formula & space group & case & functional & result \\
\hline
Pb$_2$ZrHfO$_6$ & #99 & - & PBE & crystal density 8.755 g/cm³; average nearest-neighbor distance 2.154 angstrom; cell parameter a 4.161 angstrom; average first-shell bond length around the Hf site 1.987 angstrom \\
Pb$_3$SnRu$_2$O$_9$ & #123 & +2% (100) biaxial strain & PBEsol & c-axis lattice parameter 12.20 angstrom; crystal density 9.274 g/cm³; average nearest-neighbor distance 2.144 angstrom; distance from tin to the closest atom in its first coordination shell 1.963 angstrom; longest Sn bond length in the first coordination shell 2.134 angstrom; out-of-plane strain ε$_⊥$ for the (100) orientation -1.432 % \\
SrSc$_2$HfO$_6$ & #44 & under 4 GPa & PBEsol & atomic volume 12.2 Å³ per atom \\
Fe$_6$PtNi & #123 & -1.5% strain applied along the [100] axis & PBE & density of electronic states g(E) within roughly 0.2 eV on either side of the Fermi level 0.865 states/eV per atom; electron spin polarization in an energy window around E$_F$ -59.59 %; maximum local spin moment 2.815 μ_B \\